{"compound": "amorphous SiO2 surface with 4.1 OH groups per nm²", "system": "band of the Si-O stretch of OH bonded to Si (mixed with the symmetric Si-O stretch of OH bonded to Si; motion of the slab's own bonds; the 3rd highest in wavenumber of 3 such; one mode per cell) at the reacting site after the step O-H* + SiMe3Cl → O-SiMe3* + HCl, simulation cell of 1.5 nm²", "method": "rev-vdW-DF2", "remark": "one small patch, and a learned potential made the glass; the product may have lower forms", "average length of the stretching bonds [angstrom]": 1.646}